First-principles data

1. HCl-modified H:Si0.5Ge0.5(100)-(2×1) (2.4 added HCl/nm², originally one H per dimer atom), recoil ejection of SiCl3 from the surface, kick along the outward normal to the group SiCl3 as a whole, which has 1 Si-Ge bond to the surface and whose Si lies 1.08 Å below the highest atom, 1.22 nm² cell at 0 K: HSE06 on r2SCAN geometries (remark: not checked against measurements) frozen-atom removal energy (to take neutral SiCl3 far away with every atom frozen) 2.69 eV
2. a-InGaZnO (In:Ga:Zn = 3:1:2), O atom (bonded to 1 In and 3 Zn; 3.35 Å from the defect) at an O vacancy (charge +2; the missing O was bonded to 3 In and 1 Zn; nearest metals Zn at 1.9 Å, In at 1.9 Å, In at 2.6 Å, In at 2.9 Å and In at 3.0 Å): r²SCAN (remark: such values missed their lab check; a learned potential made the glass) quadrupole coupling C_Q of ¹⁷O 2.68 MHz, field-gradient asymmetry η 0.75
3. baddeleyite-type hafnia, substitutional Re on the Hf site, net spin 1 μB at charge -2 and 0 μB at charge -3, in a metastable form at charge -2: r2SCAN + one-dimensional multiphonon theory with HSE06 coupling (remark: one charge is never the lowest (negative U); such values missed their lab check badly, and real capture can be far faster) direct multiphonon capture cross-section at 300 K (electron capture at charge -2) 1.2e-18 cm²
4. gas-phase ion-pair formation e⁻ + GaMe(NiPr2) → GaMe⁺ + NiPr2⁻ + e⁻: r2SCAN-D4//ωB97X-D3(BJ) (remark: not checked against measurements) thermochemical threshold energy at 0 K 8.57 eV
5. BaCu in P63/mmc, r2SCAN structure: r²SCAN (remark: without dispersion, so weakly bound layers or chains may lie too far apart) mean Fermi velocity 4.94 ×10⁵ m/s
6. gas-phase BiO homolysis to Bi and O: CCSD(T)//ωB97X-D3(BJ) (remark: not checked against measurements) bond dissociation energy at 0 K 3.62 eV
7. a-InGaZnO (In:Ga:Zn = 1:2:1), O atom (bonded to 3 Ga at 1.82 to 2.00 Å), defect-free, quenched sample 3: HSE06 on r2SCAN geometries (remark: such values missed their lab check; a learned potential made the glass) quadrupole coupling C_Q of ¹⁷O 5.73 MHz
8. gas-phase reaction BH3 + H2S → BH2(SH) + H2: transition-state theory on r2SCAN-D4//PBE0-D3(BJ) (remark: not checked against measurements; the barrier from the reactants' complex may be much higher) log10 of the rate per molecule in s⁻¹ under 100 Pa of the co-reactant (200 °C) 4.7, log10 of the rate per molecule in s⁻¹ under 100 Pa of the co-reactant (300 °C) 4.5, log10 of the rate per molecule in s⁻¹ under 100 Pa of the co-reactant (400 °C) 4.4
9. amorphous TiO2 with 4.1 OH per nm², reaction O-H* + Ru(dmpd)2 → O-Ru(dmpd)* + Hdmpd (Ru(dmpd)2 = bis(2,4-dimethylpentadienyl)ruthenium), 1.46 nm² cell, gas at 10 Pa: transition-state theory on rev-vdW-DF2//r2SCAN+rVV10 (remark: not checked against measurements; one patch of a glass that a learned potential made) Arrhenius activation energy of desorption of the gaseous product (250 °C) 1.67 eV, log10 of the rate constant of desorption of the gaseous product in s⁻¹ (250 °C) 5.0
10. diamond cubic silicon, Cr on a lattice site, charge -1, spin 3/2, about C3v symmetry, nucleus: Cr with 4 Si at 2.43 Å, part of the defect and with the most spin: HSE (remark: transition-metal guests' couplings missed their lab check; the orbital term is left out, and may be large) principal ⁵³Cr hyperfine value (smallest in size) 1.59 MHz, principal ⁵³Cr hyperfine value (middle in size) 13.2 MHz, principal ⁵³Cr hyperfine value (largest in size) 13.2 MHz, core-polarization part of the isotropic ⁵³Cr hyperfine coupling 63.7 MHz
11. wurtzite beryllium oxide, vacant O lattice site, charge +2, no free-carrier scattering, 1e20 defects/cm³, averaged over directions: HSE06 (partly with r2SCAN force constants) + T-matrix and Boltzmann transport (remark: the same calculation in r2SCAN missed its lab check on dopants that give free carriers; the defect's scattering is probably a little low; a lower structure may have been missed; this charge state may not be the stable one) reduction of the lattice thermal conductivity at 300 K 56 %, added thermal resistivity at 300 K 3.3 m K/kW
12. bare (110) face of tungsten, reaction MoO2(acac)2 → C10H13MoO6* + H* (by C-H scission; MoO2(acac)2 = bis(acetylacetonato)dioxomolybdenum) at a full inhibitor layer of aniline (bound by aniline → C6H6N* + ½ H2; 2.0 per nm²), less one molecule per cell,, 1.48 nm² cell: r2SCAN+rVV10 (remark: not checked against measurements) transition-state energy (relative to the separated reactants) -5.70 eV, activation barrier (from the adsorbed state) 0.26 eV, shift of the transition-state energy by the inhibitor (inhibited less uninhibited surface, each at its best site) 0.61 eV, reaction energy (from the separated reactants to the adsorbed products) -6.68 eV